When TiSi4C5 in P3m1, trigonal is calculated with DFT-LDA, the computed lowest direct band-gap energy E_dir is 1.481 eV.

When Ca4PdPtAu2P4 in Imm2, orthorhombic is calculated with r²SCAN+SOC, the formation energy from the elements is -1.11 eV/atom.

We ran DFT (PBEsol) on ZrRhNiGa in F-43m, cubic and found that its single-crystal elastic constant C44 is 47.86 GPa and its polycrystalline Poisson's ratio ν (Hill average) is 0.445.

When CaGeI4 in C2/m, monoclinic is calculated with DFT-LDA (remark: without LO-TO splitting), the highest optical phonon frequency at Γ is 218 cm-1.